DFT results

With PBE, we obtain for a neutral N-on-P antisite (NP) in B2NP [P3m1] (36-atom cell, chemical potentials of the pure elements) (remark: doubtful: it includes the strain energy of another functional's geometry) an E_f of -1.85 eV.
With LDA, we obtain for the neutral Sr vacancy (VSr) in TiMg4Sr [P-6m2] (36-atom cell, chemical potentials of the pure elements) an E_f of 1.91 eV.
With PET-OMat-S (machine-learned potential), we obtain for the neutral S vacancy (VS) in ordered GeS0.5Se0.5 [R3m] (28-atom cell, chemical potentials of the pure elements) an E_f of 2.12 eV.
Calculations on the neutral Cd vacancy (VCd) in ZnCdSeTe [P3m1] (36-atom cell, chemical potentials of the pure elements) with PET-MAD-S 1.6 (machine-learned potential) yield an E_f of 2.90 eV.
With PBEsol, we obtain for a neutral N-on-P antisite (NP) in Ga2NP [R3m] (28-atom cell, chemical potentials of the pure elements) an E_f of -0.71 eV.
Calculations on a neutral Os vacancy in OsZr [Pm-3m] (32-atom cell, Zr-rich) with PBE yield an E_f of 0.31 eV.
Calculations on a neutral Hf-on-In antisite (HfIn) in InHf3N4 [Pm-3m] (32-atom cell, chemical potentials of the pure elements) with PBE yield an E_f of -4.57 eV.
With PBEsol, we obtain for a neutral Re vacancy in cubic ReO3 [Pm-3m] (32-atom cell, Re-rich) an E_f of 12.15 eV.